First-principles data

Mg3CdTe4 (space group P-4m2, #115) by DFT-r2SCAN (remark: signs depend on the cell's orientation) -> SHG coefficient d31 -18.1 pm/V
Na6Pb3P4S16 (space group R3m, #160) by DFT-r2SCAN -> high-frequency dielectric constant 5.10, ionic permittivity 8.57, optical refractive index 2.26, refractive index anisotropy (Δn) 0.109, sub-gap reflectivity R 0.149, electronic dipole polarizability 93.8 Å³ per formula unit
Ca3BiAs (space group Pmmn, #59) by r²SCAN and r²SCAN+rVV10 -> high-frequency dielectric constant 9.16, optical refractive index 3.03, refractive index anisotropy (Δn) 0.097, sub-gap reflectivity R 0.253, electronic dipole polarizability 26.4 Å³ per formula unit, highest LO frequency of the IR-active modes 256 cm-1
NbRhGe (space group Pnma), electrons by r²SCAN + spin-orbit coupling (remark: The undoped crystal's own electrons and holes change the coefficient by 10 μV/K or more up to 10²¹ per cm³ at 300 K, up to 10²¹ at 600 K and up to 10²¹ at 900 K, and the second set's often at heavier doping and lower temperature too. Those values, of which some even have their sign reversed, hang on the overlap, and on giving electrons and holes the same relaxation time. HSE06 gives these bands no gap) -> thermopower at room temperature for a doping level of 1e+18 cm⁻³ 17 μV/K, thermopower at room temperature for a doping level of 1e+19 cm⁻³ 17 μV/K, thermopower at room temperature for a doping level of 1e+20 cm⁻³ 15 μV/K, thermopower at room temperature for a doping level of 1e+21 cm⁻³ -13 μV/K
HfSe3 (space group P2_1/m, #11), Se 3d core electrons, reference: 2H-NbSe2, in space group 194 by DFT-r2SCAN -> core-level-to-VBM binding energy difference 53.78 eV, binding energy shift ΔE_B 0.68 eV, initial-state shift 0.15 eV, final-state screening contribution to the chemical shift 0.53 eV
Ti(TeO3)2 (space group P2_1/c, #14) by DFT-HSE06 -> high-frequency dielectric constant 4.21, optical refractive index 2.05, refractive index anisotropy (Δn) 0.145, sub-gap reflectivity R 0.119, electronic dipole polarizability 17.0 Å³ per formula unit
Pd3PtS4 (space group P4_2/m, #84), hole-type charge carriers by r²SCAN + spin-orbit coupling (remark: The undoped crystal's own electrons and holes change the coefficient by 10 μV/K or more up to 10¹⁹ per cm³ at 300 K, up to 10²⁰ at 600 K and up to 10²⁰ at 900 K, and the second set's often at heavier doping and lower temperature too. Those values, of which some even have their sign reversed, hang on the gap, and on giving electrons and holes the same relaxation time. r2SCAN usually makes a gap too narrow. HSE06 gives these bands a gap of 0.76 eV) -> peak relaxation-time-normalized power factor at room temperature 14 ×10¹⁰ W/(m K² s), peak relaxation-time-normalized power factor at 600 K 23 ×10¹⁰ W/(m K² s), peak relaxation-time-normalized power factor at 900 K 23 ×10¹⁰ W/(m K² s)
Ca2PtO4 (space group Cmmm, #65), 300 K by DFT-r2SCAN -> κ-weighted median phonon group velocity for transport along the most conductive direction 3.3 km s⁻¹, median relaxation time τ of the heat carriers in the direction of maximum thermal conductivity 16 ps